First-principles data

| Formula | Space group | Method | Remark | ΔH<sub>f</sub> [eV atom⁻¹] |
|---|---|---|---|---|
| LaPtGe | I41md | PET-OMat-S (machine-learned potential) | - | -1.10 |
| PdCoGe | P4/nmm, tetragonal | AM05 | - | -0.36 |
| SbAlSe<sub>2</sub>Te | R3m, rhombohedral | DFT-LDA | - | -0.38 |
| Ag6GaSb | Pmm2 | r2SCAN meta-GGA | doubtful: it includes the strain energy of another functional's geometry | 0.04 |
| Nb<sub>3</sub>TaN<sub>4</sub> | C2, monoclinic | MACE-MPA-0 (machine-learned potential) | - | -0.99 |
| GeSiO<sub>4</sub> | Ima2, orthorhombic | GGA-PBEsol | doubtful | -2.24 |
| InPNi2O6 | R3 | GGA-PBEsol | - | -1.34 |
| Zn<sub>2</sub>MgSe<sub>3</sub> | P3m1, trigonal | DFT-LDA | - | -0.79 |
| Mo<sub>2</sub>HfN<sub>3</sub> | P-6m2, hexagonal | DFT-LDA | doubtful: it includes the strain energy of another functional's geometry | -1.30 |
| Cr<sub>2</sub>Ta<sub>4</sub>N<sub>3</sub> | C2/m, monoclinic | DFT-LDA | doubtful: it includes the strain energy of another functional's geometry | -0.96 |
| PdPt3 | P4/mmm | SCAN | doubtful: it includes the strain energy of another functional's geometry | -0.03 |
| Ti<sub>2</sub>ZrHfSi<sub>4</sub> | Pm, monoclinic | GGA-PBE | - | -0.82 |